Calculated properties

In2SeS (Pmn21) / GW (G0W0@PBE) / calculated minimum direct energy gap 2.300 eV
ordered Ba₀.₅Sr₀.₅TiO₃ (P4/mmm, tetragonal), [110]–[001] shear strain: +3% / SevenNet-0 (machine-learned potential) / strain-induced change in total energy 2.048 meV atom⁻¹ / shear stress 2.686 GPa
GaAuCl₄ (C2/m, monoclinic) / MACE-MPA-0+D3(BJ) (machine-learned potential) / formation energy from the elements -0.8 eV atom⁻¹
NbHfGe₂O₈ (P4̄m2, tetragonal), at 1.5 GPa / MACE-MPA-0 (machine-learned potential) / volume per atom 11 Å³ per atom